compound & symmetry & functional & formation energy [eV per atom] \\
\hline
LaRu4Sc5 & P4/mmm, tetragonal & r2SCAN & -0.48 \\
NbON & P21/m & r2SCAN & -1.92 \\
RhGeO4 & Cmmm & r2SCAN & -1.32 \\
Sr2Au7Zn12 & P-6 & r2SCAN & -0.38 \\
AuCuLa2Rh & P21/m, monoclinic & r2SCAN & -0.62 \\
C28H22N2Nd2O18 & P-1, triclinic & r2SCAN+rVV10 & -0.75 \\
BCeCo4 & P6/mmm, hexagonal & r2SCAN & -0.19 \\
CaCsN3O6 & R3, rhombohedral & r2SCAN & -1.10 \\